Simulation summary

| compound | symmetry | system | functional | energy in RPBE above the mixture of its competing phases [meV per atom] |
|---|---|---|---|---|
| CaEr6Ir2Po2 | Imm2 | compare: mixture | RPBE against the same mixture relaxed again | 66 |
| Li₄Fe₂Zr₂O₉ | Cmmm | compare: mixture | RPBE against the same mixture relaxed again | 5 |
| PaB₁₂ | Fm3̄m | compare: mixture | RPBE against the same mixture | -60 |
| VO | Pmmn | compare: mixture | RPBE against the same mixture | 196 |
| PmMg₁₄SnBi₉ | P1̄ | compare: mixture | RPBE against the same mixture | 33 |
| Ru₈B₇P | Amm2 | compare: mixture | RPBE against the same mixture | 28 |
| NiMnAl₂O₆ | R3 | compare: mixture | RPBE against the same mixture | 38 |
| ordered HgSe₀.₂₅S₀.₇₅ | Pm | compare: mixture | RPBE against the same mixture | 1 |
| UMo₄Ir₁₅ | R3̄m | compare: mixture | RPBE against the same mixture | 35 |
| Li₂AgBi | F4̄3m | compare: mixture | RPBE against the same mixture | 1 |
| UOI | P4/nmm | compare: mixture | RPBE against the same mixture | 2 |
| KAu₃Se₂ | P3̄m1 | compare: mixture | RPBE against the same mixture | -101 |
| LaCuBi₂ | P4/nmm | compare: mixture | RPBE against the same mixture | -6 |
| BaGdThAs₃ | P3m1 | compare: mixture | RPBE against the same mixture | 35 |
| Ta₃WC₃ | R3m | compare: mixture | RPBE against the same mixture | 21 |
| Ba₂InO₂N | Cmc2₁ | compare: mixture | RPBE against the same mixture | 105 |
| LiSr2FeN2 | P42/mnm | compare: mixture | RPBE against the same mixture | 18 |
| GdGaAl | P6̄m2 | compare: mixture | RPBE against the same mixture | 25 |
| SrBe₂CrN₄ | P31c | compare: mixture | RPBE against the same mixture | 41 |
| Cs₃CrO₄F | I4/mcm | compare: mixture | RPBE against the same mixture | 5 |
| Pa₂Ru₂Sn | P4/mbm | compare: mixture | RPBE against the same mixture | -29 |
| YAcPdSe₂S | Cmcm | compare: mixture | RPBE against the same mixture | 13 |
| Zr₅Al₃B | P6₃/mcm | compare: mixture | RPBE against the same mixture | 47 |
| BaMo3O3N2 | P-4m2 | compare: mixture | RPBE against the same mixture | 29 |